First-principles data

At the r2SCAN with half a core hole level, an O atom (neighbours Ga at 1.83 Å (which has 4 O), Zn at 1.92 Å (4 O), Zn at 1.92 Å (4 O); 3.5 Å from the defect) at an O vacancy (charge 0; the missing O was bonded to 2 In and 1 Ga; nearest metals Ga at 1.6 Å, In at 1.7 Å, In at 2.2 Å, Zn at 2.7 Å and Ga at 2.7 Å) in amorphous In-Ga-Zn oxide (In:Ga:Zn = 1:3:2) (1 eV broadening, energy scale calibrated to ZnO's measured peak) (remark: such values missed their lab check; a learned potential made the glass) shows an onset of the O K-edge absorption (where the cross-section reaches 0.25 Mb) of 532.31 eV, a centroid of the O K-edge absorption (over 528 to 548 eV) of 539.11 eV, a peak energy of the O K-edge absorption (1st of 3 peaks) of 537.7 eV, a peak energy of the O K-edge absorption (2nd of 3 peaks) of 541.6 eV and a peak energy of the O K-edge absorption (3rd of 3 peaks) of 544.8 eV. According to r2SCAN with a full core hole, a random O atom in amorphous indium-zinc oxide (1:1 In:Zn) (defect-free) (remark: such values missed their lab check; a learned potential made the glass) has an onset of the O K-edge absorption (where the cross-section reaches 0.25 Mb, with 1 eV broadening, calibrated to ZnO's measured peak, mean over the 4 sites where it's bonded to 4 In) of 531.35 eV, an onset of the O K-edge absorption (where the cross-section reaches 0.25 Mb, with 1 eV broadening, calibrated to ZnO's measured peak, mean over the 4 sites where it's bonded to 1 In and 3 Zn) of 532.03 eV, a centroid of the O K-edge absorption (over 528 to 548 eV, with 1 eV broadening, calibrated to ZnO's measured peak, mean over 32 sites) of 538.29 eV, a centroid of the O K-edge absorption (over 528 to 548 eV, with 1 eV broadening, calibrated to ZnO's measured peak, lowest of 32 sites) of 537.48 eV, a centroid of the O K-edge absorption (over 528 to 548 eV, with 1 eV broadening, calibrated to ZnO's measured peak, highest of 32 sites) of 538.70 eV and a scatter (1σ) of the centroid of the O K-edge absorption (over 32 sites) of 0.28 eV. According to r2SCAN with half a core hole, an O atom (neighbours Ga at 1.82 Å (which has 4 O), Zn at 2.02 Å (5 O), In at 2.08 Å (5 O); 2.38 Å from the defect) at an O vacancy (charge +2; the missing O was bonded to 1 In and 2 Ga; nearest metals In at 2.3 Å, Ga at 2.5 Å, Zn at 2.9 Å, Ga at 3.1 Å and Ga at 3.5 Å) in amorphous InGaZnO4 of low density (5.53 g/cm³) (1 eV broadening, energy scale calibrated to ZnO's measured peak) (remark: such values missed their lab check; a learned potential made the glass) has an onset of the O K-edge absorption (where the cross-section reaches 0.25 Mb) of 531.67 eV, a centroid of the O K-edge absorption (over 528 to 548 eV) of 538.48 eV, a peak energy of the O K-edge absorption (1st of 2 peaks) of 535.2 eV and a peak energy of the O K-edge absorption (2nd of 2 peaks) of 537.3 eV. At the r2SCAN with half a core hole level, an O atom (neighbours Ga at 1.83 Å (which has 4 O), Zn at 1.96 Å (4 O), In at 2.04 Å (5 O)) in amorphous mixed oxide of indium, gallium and zinc in the atomic proportions 5:1:6 (defect-free, quenched sample 1, 1 eV broadening, energy scale calibrated to ZnO's measured peak) (remark: such values missed their lab check; a learned potential made the glass) shows an onset of the O K-edge absorption (where the cross-section reaches 0.25 Mb) of 532.04 eV, a centroid of the O K-edge absorption (over 528 to 548 eV) of 538.94 eV and a peak energy of the O K-edge absorption (the only peak) of 538.0 eV. According to r2SCAN with a full core hole, an O atom (neighbours In at 2.08 Å (which has 5 O), In at 2.14 Å (6 O), In at 2.18 Å (6 O)) in amorphous indium-gallium oxide (1:1 In:Ga) (defect-free, quenched sample 1, 1 eV broadening, energy scale calibrated to ZnO's measured peak) (remark: such values missed their lab check; a learned potential made the glass) has an onset of the O K-edge absorption (where the cross-section reaches 0.25 Mb) of 530.98 eV, a centroid of the O K-edge absorption (over 528 to 548 eV) of 538.25 eV, a peak energy of the O K-edge absorption (1st of 3 peaks) of 532.4 eV, a peak energy of the O K-edge absorption (2nd of 3 peaks) of 536.0 eV and a peak energy of the O K-edge absorption (3rd of 3 peaks) of 538.7 eV. At the r2SCAN with half a core hole level, an O atom (neighbours Zn at 1.85 Å (which has 3 O), Zn at 2.01 Å (4 O), Zn at 2.02 Å (4 O), In at 2.24 Å (6 O)) in amorphous mixed oxide of indium, gallium and zinc in the atomic proportions 1:1:2 (defect-free, quenched sample 1, 1 eV broadening, energy scale calibrated to ZnO's measured peak) (remark: such values missed their lab check; a learned potential made the glass) shows an onset of the O K-edge absorption (where the cross-section reaches 0.25 Mb) of 531.77 eV, a centroid of the O K-edge absorption (over 528 to 548 eV) of 538.89 eV, a peak energy of the O K-edge absorption (1st of 3 peaks) of 533.6 eV, a peak energy of the O K-edge absorption (2nd of 3 peaks) of 537.3 eV and a peak energy of the O K-edge absorption (3rd of 3 peaks) of 539.0 eV. At the LAK with a full core hole on r2SCAN geometries level, an O atom (neighbours In at 2.12 Å (which has 6 O), In at 2.19 Å (6 O), In at 2.20 Å (6 O)) in amorphous In-Ga-Zn oxide (In:Ga:Zn = 10:1:1) (defect-free, quenched sample 1, 1 eV broadening, energy scale calibrated to ZnO's measured peak) (remark: such values missed their lab check; a learned potential made the glass) shows an onset of the O K-edge absorption (where the cross-section reaches 0.25 Mb) of 531.13 eV, a centroid of the O K-edge absorption (over 528 to 548 eV) of 538.19 eV, a peak energy of the O K-edge absorption (1st of 3 peaks) of 533.2 eV, a peak energy of the O K-edge absorption (2nd of 3 peaks) of 537.0 eV and a peak energy of the O K-edge absorption (3rd of 3 peaks) of 540.4 eV. According to r2SCAN with a full core hole, an O atom (neighbours Ga at 1.82 Å (which has 4 O), Ga at 1.83 Å (4 O), Zn at 2.05 Å (5 O)) in amorphous mixed oxide of indium, gallium and zinc in the atomic proportions 5:1:3 (defect-free, quenched sample 2, 1 eV broadening, energy scale calibrated to ZnO's measured peak) (remark: such values missed their lab check; a learned potential made the glass) has an onset of the O K-edge absorption (where the cross-section reaches 0.25 Mb) of 532.56 eV, a centroid of the O K-edge absorption (over 528 to 548 eV) of 538.65 eV and a peak energy of the O K-edge absorption (the only peak) of 536.3 eV. At the r2SCAN with half a core hole level, an O atom (neighbours Ga at 1.78 Å (which has 4 O), Zn at 1.91 Å (4 O), In at 2.08 Å (6 O)) in amorphous mixed oxide of indium, gallium and zinc in the atomic proportions 1:3:6 (defect-free, quenched sample 2, 1 eV broadening, energy scale calibrated to ZnO's measured peak) (remark: such values missed their lab check; a learned potential made the glass) shows an onset of the O K-edge absorption (where the cross-section reaches 0.25 Mb) of 531.97 eV, a centroid of the O K-edge absorption (over 528 to 548 eV) of 539.02 eV, a peak energy of the O K-edge absorption (1st of 2 peaks) of 537.0 eV and a peak energy of the O K-edge absorption (2nd of 2 peaks) of 540.8 eV. At the LAK with a full core hole on r2SCAN geometries level, an O atom (neighbours In at 2.09 Å (which has 6 O), In at 2.15 Å (6 O), In at 2.18 Å (6 O), In at 2.32 Å (6 O)) in a-In2O3 (defect-free, quenched sample 2, 1 eV broadening, energy scale calibrated to ZnO's measured peak) (remark: such values missed their lab check; a learned potential made the glass) shows an onset of the O K-edge absorption (where the cross-section reaches 0.25 Mb) of 531.48 eV, a centroid of the O K-edge absorption (over 528 to 548 eV) of 538.27 eV, a peak energy of the O K-edge absorption (1st of 2 peaks) of 534.0 eV and a peak energy of the O K-edge absorption (2nd of 2 peaks) of 538.0 eV. According to LAK with a full core hole on r2SCAN geometries, an O atom (neighbours Zn at 2.01 Å (which has 4 O), In at 2.10 Å (5 O), Zn at 2.10 Å (5 O), In at 2.17 Å (5 O)) in amorphous In-Ga-Zn oxide (In:Ga:Zn = 1:1:4) (defect-free, quenched sample 3, 1 eV broadening, energy scale calibrated to ZnO's measured peak) (remark: such values missed their lab check; a learned potential made the glass) has an onset of the O K-edge absorption (where the cross-section reaches 0.25 Mb) of 531.32 eV, a centroid of the O K-edge absorption (over 528 to 548 eV) of 538.56 eV, a peak energy of the O K-edge absorption (1st of 5 peaks) of 532.8 eV, a peak energy of the O K-edge absorption (2nd of 5 peaks) of 535.4 eV, a peak energy of the O K-edge absorption (3rd of 5 peaks) of 538.4 eV and a peak energy of the O K-edge absorption (4th of 5 peaks) of 540.3 eV. According to r2SCAN with half a core hole, an O atom (neighbours Ga at 1.84 Å (which has 4 O), Ga at 1.88 Å (5 O), In at 2.38 Å (5 O)) in amorphous In-Ga-Zn oxide (In:Ga:Zn = 2:1:2) (defect-free, quenched sample 4, 1 eV broadening, energy scale calibrated to ZnO's measured peak) (remark: such values missed their lab check; a learned potential made the glass) has an onset of the O K-edge absorption (where the cross-section reaches 0.25 Mb) of 532.32 eV, a centroid of the O K-edge absorption (over 528 to 548 eV) of 538.70 eV, a peak energy of the O K-edge absorption (1st of 2 peaks) of 534.6 eV and a peak energy of the O K-edge absorption (2nd of 2 peaks) of 538.0 eV. According to r2SCAN with a full core hole, an O atom (neighbours Ga at 1.88 Å (which has 4 O), In at 2.05 Å (5 O), In at 2.06 Å (5 O); 2.43 Å from the defect) at an O vacancy (charge 0; the missing O was bonded to 3 In and 1 Zn; nearest metals Zn at 1.8 Å, In at 2.1 Å, In at 2.6 Å, In at 2.7 Å and Ga at 3.1 Å) in amorphous mixed oxide of indium, gallium and zinc in the atomic proportions 4:2:3 (1 eV broadening, energy scale calibrated to ZnO's measured peak) (remark: such values missed their lab check; a learned potential made the glass) has an onset of the O K-edge absorption (where the cross-section reaches 0.25 Mb) of 531.40 eV, a centroid of the O K-edge absorption (over 528 to 548 eV) of 538.56 eV, a peak energy of the O K-edge absorption (1st of 5 peaks) of 532.8 eV, a peak energy of the O K-edge absorption (2nd of 5 peaks) of 534.9 eV, a peak energy of the O K-edge absorption (3rd of 5 peaks) of 537.2 eV and a peak energy of the O K-edge absorption (4th of 5 peaks) of 539.4 eV. According to r2SCAN with half a core hole, an O atom (neighbours Ga at 1.85 Å (which has 4 O), Ga at 1.88 Å (4 O), Ga at 1.92 Å (4 O); 2.38 Å from the defect) at an O vacancy (charge +2; the missing O was bonded to 3 Ga; nearest metals Ga at 2.4 Å, Ga at 2.4 Å, Ga at 3.0 Å, Ga at 3.2 Å and Ga at 3.5 Å) in amorphous Ga2O3 (1 eV broadening, energy scale calibrated to ZnO's measured peak) (remark: such values missed their lab check; a learned potential made the glass; includes a lasting rearrangement of the glass) has an onset of the O K-edge absorption (where the cross-section reaches 0.25 Mb) of 533.01 eV, a centroid of the O K-edge absorption (over 528 to 548 eV) of 539.34 eV, a peak energy of the O K-edge absorption (1st of 3 peaks) of 535.5 eV, a peak energy of the O K-edge absorption (2nd of 3 peaks) of 539.5 eV and a peak energy of the O K-edge absorption (3rd of 3 peaks) of 544.8 eV. At the r2SCAN with half a core hole level, an O atom (neighbours Ga at 1.94 Å (which has 5 O), Zn at 2.00 Å (5 O), In at 2.10 Å (5 O)) in amorphous mixed oxide of indium, gallium and zinc in the atomic proportions 2:1:1 (defect-free, quenched sample 1, 1 eV broadening, energy scale calibrated to ZnO's measured peak) (remark: such values missed their lab check; a learned potential made the glass) shows an onset of the O K-edge absorption (where the cross-section reaches 0.25 Mb) of 531.76 eV, a centroid of the O K-edge absorption (over 528 to 548 eV) of 538.53 eV, a peak energy of the O K-edge absorption (1st of 3 peaks) of 535.2 eV, a peak energy of the O K-edge absorption (2nd of 3 peaks) of 537.8 eV and a peak energy of the O K-edge absorption (3rd of 3 peaks) of 540.5 eV. According to r2SCAN with a full core hole, an O atom (of a hydroxyl; neighbours Zn at 1.94 Å (which has 4 O), Ga at 1.96 Å (5 O), Zn at 2.23 Å (5 O); H at 0.978 Å; 0.98 Å from the defect) at interstitial H (charge +1; as a hydroxyl; nearest metals Ga at 2.3 Å, Zn at 2.4 Å, Ga at 2.5 Å, Zn at 2.7 Å and Ga at 2.9 Å) in amorphous mixed oxide of indium, gallium and zinc in the atomic proportions 1:2:1 (1 eV broadening, energy scale calibrated to ZnO's measured peak) (remark: such values missed their lab check; a learned potential made the glass) has an onset of the O K-edge absorption (where the cross-section reaches 0.25 Mb) of 534.27 eV, a centroid of the O K-edge absorption (over 528 to 548 eV) of 539.58 eV, a peak energy of the O K-edge absorption (1st of 3 peaks) of 536.0 eV, a peak energy of the O K-edge absorption (2nd of 3 peaks) of 538.1 eV and a peak energy of the O K-edge absorption (3rd of 3 peaks) of 544.3 eV.